Simulation summary

Na2Li7As3 [P4/mmm]
functional: r2SCAN
heat of formation: -0.73 eV atom⁻¹

As4 S4 [I$\bar{4}$2m, no. 121]
functional: r2SCAN+D4
heat of formation: -0.14 eV atom⁻¹
measured: AsS (realgar (β)): formation enthalpy = -30.9 kJ/mol (298 K)

C1 Nb1 Tl1 Zr1 [P$\bar{6}$m2, no. 187]
functional: r2SCAN
heat of formation: -0.56 eV atom⁻¹

Hg1 Pt5 Si1 [P4/mmm, no. 123]
functional: r2SCAN
heat of formation: -0.33 eV atom⁻¹

Ge2As2Te [Cc]
functional: r2SCAN+rVV10
heat of formation: 0.00 eV atom⁻¹

Cl6 Cs2 Mg1 Zn1 [Fm$\bar{3}$m, no. 225]
functional: HSE06
heat of formation: -1.83 eV atom⁻¹

Ag1 Hf2 [I4/mmm, no. 139]
functional: r2SCAN
heat of formation: -0.10 eV atom⁻¹

BaAc2PtO5 [C2/m]
functional: r2SCAN
heat of formation: -2.64 eV atom⁻¹